When the gas-phase ion-pair formation e⁻ + SnH(NMe2) → SnH⁺ + NMe2⁻ + e⁻ is calculated with B2GP-PLYP-D3(BJ)//ωB97X-D3(BJ) (remark: not checked against measurements), the E_th (thermochemical, 0 K) is 9.59 eV. When a 3-layer stack of BN in Ab Bc Ab stacking (registry given bottom first, anions in caps, symmetric dual-gate FET doping, electronic T = 300 K, frozen ions) is calculated with rev-vdW-DF2 (remark: not checked against measurements), the fraction of carriers in layer 1 from the bottom at a hole density of 3×10¹³ cm⁻² is 0.47, the fraction of carriers in layer 2 from the bottom at a hole density of 3×10¹³ cm⁻² is 0.07, the fraction of carriers in layer 3 from the bottom at a hole density of 3×10¹³ cm⁻² is 0.47, the fraction of carriers in layer 1 from the bottom at a hole density of 1×10¹³ cm⁻² is 0.46, the fraction of carriers in layer 2 from the bottom at a hole density of 1×10¹³ cm⁻² is 0.07 and the fraction of carriers in layer 3 from the bottom at a hole density of 1×10¹³ cm⁻² is 0.46. When Y2Rh3Ge in R-3m is calculated with r2SCAN+SOC (remark: not checked against measurements), the combined area of the spin-up and spin-down Fermi surfaces is 22.5 Å⁻², the average Fermi velocity is 5.17 ×10⁵ m/s and the N(E_F) is 0.531 states/(eV atom). When Mo_4/(2×2)-O/Ru(0001) (θ_O = 0.25 ML, O at hcp sites) (putative global minimum, unreacted with the surface) is calculated with r2SCAN+rVV10 (remark: this method missed its lab check; a larger cell may hold a lower, longer shape; rests on an intact structure that is metastable against reacting with the surface; the slab's magnetism may be an artefact), the island binding energy per atom with respect to well-separated adatoms (> 0 if bound) is 0.78 eV, the binding energy of one atom to the rest of the adsorbed cluster, relative to an isolated adatom (positive if bound) is 1.06 eV, the energy per metal atom referenced to the bulk phase of the metal is 1.51 eV, the mean adsorption energy per atom relative to free atoms (positive = exothermic) is 4.48 eV and the energy to split into supported clusters of 2 and 2 atoms is 1.30 eV.